Simulation summary

PBE predicts that GeSi₃ (#12) (-0.75% uniaxial strain parallel to [100]) has a maximum first-shell bond length around germanium of 2.449 Å and a mean ε_trans of 0.132 %.

PBE gives SnSiGeAs4 (P2) (-0.5% biaxial strain in the (001) plane) a maximum first-shell bond length around germanium of 2.526 Å and a strain component in the direction normal to (001) of 0.429 %.

PBEsol gives CoNi3GeSi3 (Pm) (+2% biaxial strain in the (001) plane) a maximum first-shell bond length around germanium of 2.712 Å and a strain component in the direction normal to (001) of -1.950 %.

PBEsol predicts that Pt₈Ge₃Si₅ (#6) (+1% biaxial strain parallel to (001)) has a maximum first-shell bond length around germanium of 2.971 Å and a strain component in the direction normal to (001) of -1.032 %.